InGaZnO<sub>4</sub> with an amorphous structure, O atom (bonded to 2 In, 1 Ga and 1 Zn; 2.97 Å from the defect) at an O vacancy holding one H (charge -1; as H on metal; the missing O was bonded to 3 In; nearest metals In at 1.9 Å, In at 2.0 Å, In at 2.2 Å, Zn at 3.0 Å and In at 3.1 Å) | r²SCAN (remark: not checked against measurements; a learned potential made the glass; it may ionize in a larger cell; metals trap two of the electrons, and in HSE06 such forms are almost never as stable as charge +1; without the cell's charged background, about 0.2 eV higher per unit of positive charge; with the core hole its sign may differ) | initial-state ΔBE(O 1s) vs. the O mean in the defect-free film -0.24 eV | ΔE<sub>B</sub>(O 1s, initial state) with respect to the same site in the defect-free cell 0.08 eV
WCl<sub>6</sub>* + SiH<sub>3</sub>* → WCl<sub>5</sub>* + SiH<sub>3</sub>Cl* step on the (112) surface of tetragonal WSi<sub>2</sub> with Si termination | harmonic transition-state theory on optB88-vdW//rev-vdW-DF2 (remark: the same calculation in rev-vdW-DF2 missed its lab check on barriers; no saddle, as the path falls straight to the products) | base-10 logarithm of the per-site forward rate constant in s⁻¹ at 200 °C and unit coverages 8.0 | base-10 logarithm of the per-site forward rate constant in s⁻¹ at 300 °C and unit coverages 8.5 | base-10 logarithm of the per-site forward rate constant in s⁻¹ at 400 °C and unit coverages 8.8 | log10 of the reverse rate constant in s⁻¹ at 300 °C, per site at unit coverages 7.1